First-principles data

Q: What does r²SCAN+rVV10 give for a W atom (in ClOW; bonded to O and Cl, and to 3 W of the surface) of reacted WOCl4 (split into ClOW (on W) and 3 × Cl (on W)) on bare W(110) surface (surface coverage 0.88 nm⁻²) (remark: other products may be lower)?
A: The bonded W–O distance is 1.87 angstrom, the bonded W–Cl distance is 2.37 angstrom, the shortest bond length W-W (to the surface) is 2.54 Å, the longest bond length W-W (to the surface) is 2.97 Å and the vertical distance above the highest heavy atom of the adsorbate-free surface is 2.0 angstrom.